{"formula": "amorphous SiO2 with 4.1 OH/nm²", "case": "reaction O-H* + AlH3(NMe3) → O-AlH2(NMe3)* + H2 (AlH3(NMe3) = trihydrido(trimethylamine)aluminium) at a full inhibitor layer of (dimethylamino)trimethylsilane (bound by SiMe3(NMe2) + H* → SiC3H9* + C2H7N; 2.8 per nm²), less one molecule per cell,, 1.45 nm² cell, gas at 10 Pa", "xc": "transition-state theory on HSE06-D3(BJ)//r2SCAN+rVV10", "remark": "not checked against measurements; one patch of a glass that a learned potential made; the slab has a lower form; with estimated vibrations", "common logarithm of the net per-site reaction rate in s⁻¹ at 150 °C, competition from other reactions ignored": -3.8, "common logarithm of the net per-site reaction rate in s⁻¹ at 250 °C, competition from other reactions ignored": -3.2, "common logarithm of the net per-site reaction rate in s⁻¹ at 350 °C, competition from other reactions ignored": -2.9}
{"formula": "amorphous HfO2 with 6.7 OH per nm²", "case": "reaction GaCl3 → GaCl2* + Cl* at a full inhibitor layer of (dimethylamino)trimethylsilane (bound by SiMe3(NMe2) + H* → SiC3H9* + C2H7N; 2.5 per nm²), 1.19 nm² cell, gas at 10 Pa", "xc": "transition-state theory on rev-vdW-DF2//r2SCAN+rVV10", "remark": "not checked against measurements; one patch of a glass that a learned potential made; the product can fall back, so it assumes a further step that takes 1 s; with estimated vibrations", "common logarithm of the net per-site reaction rate in s⁻¹ at 150 °C, competition from other reactions ignored": -15.5, "common logarithm of the net per-site reaction rate in s⁻¹ at 250 °C, competition from other reactions ignored": -12.6, "common logarithm of the net per-site reaction rate in s⁻¹ at 350 °C, competition from other reactions ignored": -12.3}